[DFT-HSE06] zinc-blende CdTe (F-43m), Cr at the Cd position (remark: spin-orbit coupling matters here, and is left out; less sure for a partly filled d or f shell; this method missed its lab check): (0/−1) charge transition level above the VBM = 1.29 eV, (0/−1) charge transition level below the CBM = 0.29 eV; vs measured: CdTe (F-43m): defect level above the valence band = 1.3 eV (for Cr, single acceptor (0/-))
[DFT-HSE06] rutile SnO2 (P42/mnm), Bi on Sn's site, net spin 0 μB at charge +1 and 1 μB at charge 0: (+1/0) charge transition level above the VBM = 2.37 eV, (+1/0) charge transition level below the CBM = 0.49 eV
[DD-r2SCAN] sapphire (Al2O3), complex of a vacant O site and Y at the Al position, most stable geometry for each charge state (remark: not checked against measurements): (+1/0) charge transition level above the VBM = 5.52 eV, dε(+1/0)/dP, referenced to the VBM = 0 meV/GPa, pressure coefficient of the depth of the (+1/0) charge transition level below the conduction band edge = 51 meV/GPa
[r2SCAN+rVV10 + SOC] extra B atom at an interstitial site inside free-standing monolayer InSe (remark: the same atoms are lower as another defect; such values missed their lab check): (+1/0) charge transition level above the VBM = 1.08 eV, (+1/0) charge transition level below the CBM = 0.97 eV, (+1/0) charge transition level relative to the vacuum level = -5.16 eV, (0/−1) charge transition level above the VBM = 1.58 eV, (0/−1) charge transition level below the CBM = 0.46 eV, (0/-1) charge transition level relative to the vacuum level = -4.66 eV
[HISS] monoclinic ZrO2 (P21/c), Cd on Zr's site, net spin 2 μB at charge +2 and 1 μB at charge +1 (remark: the same atoms are lower as another defect; the host itself traps this carrier about as well; this method missed its lab check): (+2/+1) charge transition level above the VBM = 0.91 eV, (+2/+1) charge transition level below the CBM = 5.23 eV
[G₀W₀@r2SCAN + r2SCAN relaxation energies] Si2CN4 (Aea2), Ru on Si's site (remark: less sure for a partly filled d or f shell; an unsure finite-size correction; the carriers may be the host's own; a charge may not be stable; the host's gap may be too narrow; not converged with the cell's size; not checked against measurements): (−2/−3) charge transition level above the VBM = 5.85 eV
[DFT-HSE06] Mg3CdTe4 (P-43m), B at the Te position, atomically ordered alloy (remark: spin-orbit coupling matters here, and is left out; a lower state may be missing; a charge may not be stable; an unsure finite-size correction; the host's gap may be too narrow): (+5/+4) charge transition level above the VBM = 0.01 eV, (+5/+4) charge transition level below the CBM = 2.74 eV
[DFT-HSE06] β-Ga2O3 (C2/m), Hf on Ga's site next to N on O's site, in its lowest form at each charge (remark: the pair may not be bound; not checked against measurements): (+2/+1) charge transition level above the VBM = 1.36 eV, dε(+2/+1)/dP, referenced to the VBM = -5 meV/GPa, pressure coefficient of the depth of the (+2/+1) charge transition level below the conduction band edge = 51 meV/GPa